Calculated properties

Pd adatom on bare TiC(100); rev-vdW-DF2 (remark: the same calculation in r2SCAN+rVV10 missed its lab check on barriers); surface migration energy by the hopping mechanism, easiest direction: 0.244 eV
aqueous cleavage of the Si-P bond of Si(OH)3-PH2 (a cluster model of phosphorus-doped silicon) by HF, extra explicit waters: 3, etchant: 1 M, mechanism: associative; ωB97M-V/C-PCM//B3LYP-D4 (remark: this method missed its lab check); activation free energy at 25 °C (largest rise from the reactants or any earlier minimum): 70.7 kJ/mol; per-bond log10 TST rate (rate in s⁻¹) for 1 M etchant at T = 25 °C: 0.4
amorphous indium gallium zinc oxide with an atomic ratio of In:Ga:Zn = 1:2:1, Ga atom (bonded to 5 O; 3.01 Å from the defect) at an O vacancy with one H 2.3 Å away (charge -1; as H on metal; the missing O was bonded to 1 In, 2 Ga and 1 Zn; the metals nearest to the vacant site are Ga at 1.6 Å, In at 1.7 Å, Ga at 2.5 Å, Zn at 2.6 Å and In at 3.7 Å); HSE06 on r2SCAN geometries (remark: such values missed their lab check; a learned potential made the glass; metals trap two of the electrons, and in HSE06 such forms are almost never as stable as charge +1); ⁷¹Ga quadrupolar coupling constant C_Q: -13.4 MHz
Si dangling-bond defect backed by Ge, O and Si, one each, near the interface of HfO$_{2}$/SiO$_{2}$ on Si$_{0.75}$Ge$_{0.25}$(001) strained to Si, 0.6 Å into the Si0.75Ge0.25 from interface 1, the upper (001) face of Si0.75Ge0.25 against SiO2, total charge +1, reaction: Si-H → bare Si + H on a nearby anion; HSE (remark: one path at one site in one model; this method missed its lab check); reverse reaction barrier: 0.04 eV
NiSi$_{2}$ (space group Fm$\bar{3}$m), H$_{i}$ diffusion, over-barrier hopping only, P_H$_{2}$ = 1 bar, extrapolated from the dilute limit, compound precipitation ignored; PBEsol + harmonic transition-state theory on rescaled r2SCAN geometries and vibrations (remark: not checked against measurements; reaching this path from the most stable site may cost more); log₁₀[Φ/(atoms m⁻¹ s⁻¹)] at 100 °C: -2.3; log₁₀[Φ/(atoms m⁻¹ s⁻¹)] at 400 °C: 7.4; log₁₀[Φ/(atoms m⁻¹ s⁻¹)] at 800 °C: 11.9
a-GaZnO (Ga:Zn = 1:1), Zn atom (neighbours O at 1.93, 1.93 and 2.06 Å; H at 1.74 Å; nearest metal Zn at 2.76 Å; 1.74 Å from the defect) at interstitial H (charge -1; as H on metal; nearest metals Zn at 1.7 Å, Zn at 1.8 Å, Zn at 2.3 Å, Zn at 2.4 Å and Zn at 2.7 Å); LAK on r2SCAN geometries (remark: such values missed their lab check; a learned potential made the glass; usually not the lowest form at this charge; includes a lasting rearrangement of the glass); ⁶⁷Zn quadrupolar coupling constant C_Q: -25.3 MHz; quadrupolar asymmetry parameter η$_{Q}$: 0.43
zincblende InP, Ta$_{In}$, net magnetization 0 μB (q = +2), 1 μB (q = +1); HSE (remark: such values missed their lab check); emission bandwidth at 0 K for electron capture by a center of charge +2: 0.14 eV; emission bandwidth at 0 K for hole capture by a center of charge +1: 0.14 eV
Ar at the (10-12)[1-210] symmetric tilt grain boundary in hcp Ru, one solute atom per 0.69 nm²; r²SCAN (remark: not checked against measurements); surface segregation energy from a substitutional site in bulk Ru, solute left at its as-cleaved site (negative if bound): -6.90 eV
loss of the cyclo-CCHCHCHCH ligand from Ni(cyclo-CCHCHCHCH)(CH$_{2}$CHCH$_{2}$)* to the Ni(111) surface, leaving Ni(CH$_{2}$CHCH$_{2}$)*; harmonic transition-state theory on rev-vdW-DF2 (remark: this method missed its lab check on barriers; an adsorbate's ring lies on the surface, and has nearly left its metal; no saddle, and the path may rise further); log10 k$_{fwd}$ (s⁻¹) at 200 °C: 4.4; log10 k$_{fwd}$ (s⁻¹) at 300 °C: 6.0; log10 k$_{fwd}$ (s⁻¹) at 400 °C: 7.1
rutile (O$_{2}$Ti), Al$_{Ti}$-H$_{i}$ associate, charge -1, spin 1/2, about C1 symmetry, nucleus: Ti with 6 O at 1.87 to 2.05 Å, 2.89 Å from the atom with the most spin; r2SCAN on HSE06 geometries (remark: not checked against measurements); C$_{Q}$(⁴⁷Ti): 17.3 MHz
amorphous Ga-Zn oxide (Ga:Zn = 5:1), Zn atom (bonded to 4 O; to 6 O without the defect; 2.51 Å from the defect) at an O vacancy (charge +2; the missing O was bonded to 2 Ga and 2 Zn; nearest metals Ga at 2.2 Å, Ga at 2.4 Å, Zn at 2.5 Å, Zn at 2.8 Å and Ga at 3.4 Å); HSE06 on r2SCAN geometries (remark: such values missed their lab check; a learned potential made the glass); ⁶⁷Zn quadrupolar coupling constant C_Q: -30.5 MHz
zb-GaN:Mg,Ta with Mg on 4.17% and Ta on 2.08% of cation sites, cell and ions relaxed to zero stress, single Ga$_{45}$Mg$_{2}$TaN$_{48}$ SQS cell; r2SCAN+rVV10 (remark: not checked against measurements); energy relative to the wurtzite-type (B4) structure: 25.4 meV per formula unit
interstitial O near the interface of amorphous HfO2 on monolayer WSe2, 6.8 Å into the amorphous HfO2 from interface 2, bonded to 3 Hf at charge 0, bonded to 3 Hf at charge -2, Fermi level at the VBM of monolayer WSe2, against O2 molecules; r2SCAN+rVV10 (remark: one site in one model; its depth differs with its charge; not checked against measurements); E$_{form}$(q = -2): -1.72 eV
Al3Ni (space group Pnma), rearranged defect that replaces one Al with O; r2SCAN + defect scattering theory (remark: not checked against measurements); orientationally averaged specific residual resistivity (dilute limit): 50.0 μΩ cm per at.%; dilute-limit defect resistivity per at.% for current along a: 52.4 μΩ cm per at.%; Δρ$_{0}$,b/c in the dilute limit: 39.8 μΩ cm per at.%; c-axis residual resistivity per atomic percent in the dilute limit: 57.7 μΩ cm per at.%
bare (0001) β-Si$_{3}$N$_{4}$, surface N atom (bonded to 2 Si, and to Si of the adsorbate; 0.1 Å below the adsorbate-free surface's top heavy atom; one of 2 alike) beside intact adsorbed Si2Cl6, areal coverage of 0.67 per square nanometer; r2SCAN+rVV10 (remark: the surface is metastable, as it has a lower form; partly dissociated, with a bond stretched by over 18%; at best metastable, as a reacted form is lower); length of the shortest nitrogen–silicon bond: 1.69 Å; distance from N to its farthest bonded Si neighbor: 1.80 Å; d(N–Si_ads): 1.94 Å
a-InZnO (In:Zn = 1:5), 16 O atoms (those within 4 Å of the defect) at an O vacancy holding two H (charge 0; as two H on metals; the missing O was bonded to 4 Zn; nearest metals Zn at 1.9 Å, Zn at 1.9 Å, Zn at 2.3 Å, Zn at 2.4 Å and Zn at 3.1 Å); r²SCAN (remark: not checked against measurements; a learned potential made the glass); average initial-state O 1s BE shift vs. the same atoms in the defect-free cell: 0.01 eV